- Pb₄Sn₄S₄Te₃Se (Cm): r2SCAN (remark: doubtful: the cells may differ in a second way, such as a distortion that only some of them made, so their differences needn't come from the stated change) calculated band gap Eg 0.57 eV
- (010) MgBeSe₂ surface (Cm), film thickness 7.7 Å: HSE06 surface formation energy 0.40 J/m^2
- (010) HfVO₄ surface (P2/c), film thickness 5.1 Å: LDA+SOC work function Φ 5.13 eV
- La₂Ir₃PtSn₄ (P4̄m2), neutral Pt interstitial, 30-atom supercell, elemental reference states: MACE-MPA-0 (machine-learned potential) (remark: doubtful) E_form -0.11 eV
- La₂Pd₃CuAl₄ (P4̄m2), Pd-site Li (4-fold site), 1 out of 12: r2SCAN ΔE_sub 1.74 eV
- CaAgZn₄ (F4̄3m): LDA+SOC DOS within ~0.4 eV of EF 0.397 states/eV per atom
- ZnPbSe₂ (P4/mmm): PBEsol cell volume per atom 23.7 Å^3/atom
- ScIn₂S₄ (Imma), In-site Al (4-fold site), 1 out of 8: r2SCAN+D3(BJ)-ATM ΔE_sub -0.99 eV
- Mo3VSe7Te (Cm), sheet, 2 layers: r2SCAN+D3(BJ) DOS within ~0.2 eV of EF 0.445 states/eV per atom
- (101̄0) Ca₃AuIn₃Ge₂ surface (P6̄2m), film thickness 19.0 Å: vdW-DF2 DOS within ~0.2 eV of EF 0.340 states/eV per atom
- Fe5Al4Si (P4/mmm): PBEsol bulk modulus B0 202 GPa
- melilite-type Ca₂CoSi₂O₇, Co-site In, 1 out of 4: PBEsol+DMFT largest lasting magnetic moment of any d shell in the paramagnetic regime 2.872 μ_B, maximum equal-time d-shell moment 2.894 μ_B
- Sc2CrC2 (C2/m), Mn substituting for Cr, 1 in 6: r2SCAN ΔE_sub -0.02 eV
- ScIn₂N₃ (Immm), neutral vacancy on the Sc sublattice, 30-atom supercell, elemental reference states: PET-OMat-S+D3(BJ) (machine-learned potential) E_form 8.43 eV
- Al₃PAs₂ (P6₃mc): HSE06 formation enthalpy -0.65 eV atom⁻¹
- Mg₄RhNi (P4/mmm): TM (remark: doubtful: it includes the strain energy of another functional's geometry) formation enthalpy -0.19 eV atom⁻¹